CsKScInCl6 (R3) | PBEsol | static dielectric constant κ 12